Within HSE06 (partly with r²SCAN force constants) + T-matrix and Boltzmann transport, Bi incorporated on the C sublattice in 4H-silicon carbide (P6_3mc) (4H, hex. C site, net charge +1, 1E+20 defects/cc, excl. free-carrier scattering, orientation avg.) (remark: the same calculation in r2SCAN missed its lab check on dopants that give free carriers; the defect's scattering is probably a little low; from a small supercell, whose images affect the defect strongly) is found to have a relative decrease in lattice thermal conductivity κL at room temperature of 73 % and an additional thermal resistivity at room temperature of 5.8 m K/kW.